Simulation summary

Crystal & Symmetry & System & Theory & Result \\
\hline
Ti$_4$C$_3$N & Pm$\bar{3}$m, No. 221 & +1.6% biaxial (001) strain at constant perpendicular cell length & GFN1-xTB (tight binding) & energy relative to the unstrained cell 9.767 meV/atom; mean in-plane stress, positive in tension 9.011 GPa \\
HfZrO4 & Pc & +0.75% uniaxial strain along [001] & DFT-PBEsol & volume 11.5 Å³/atom \\